Task: estimate the r2SCAN result for the (110) surface of B2 HfRu in Pm-3m (ending in HfRu over HfRu).
Answer: outward shift δz of outer Hf atoms with respect to mid-slab 0.01 Å and outward shift δz of outer Ru atoms with respect to mid-slab -0.17 Å

Q: What does r2SCAN give for the (10-10) face of Dy$_2$Co$_7$B$_3$ (dysprosium cobalt boride) in P6/mmm, No. 191 (outermost layer Dy$_4$Co$_4$, subsurface CoB$_3$ and, on the other side, outermost layer CoB$_3$, subsurface 8 Co)?
A: The surface energy γ̄ (mean of top and bottom surfaces) is 2.41 J/m2 and the average isotropic surface stress (positive = tensile) is 1.3 N/m.

Task: estimate the r2SCAN result for the (11-1) face of BaGe$_2$F$_6$ in C2/c, No. 15 (outermost layer F, subsurface Ge (out of GeF), F (out of GeF), F and Ge).
Answer: E − E$_{VBM}$ of occupied surface states 0.30 eV and average surface stress (f$_{xx}$ + f$_{yy}$)/2 (positive in tension) 0.1 N/m

Q: What does r²SCAN+rVV10 with HSE06 band edges give for substitutional O on the Bi site (OBi) in intermetallic La$_3$Au$_3$Bi$_4$ in I-43d, No. 220 (growth conditions most conducive to defect formation)?
A: The formation energy ΔE$_f$ with the Fermi level at the center of the bandgap is 3.53 eV.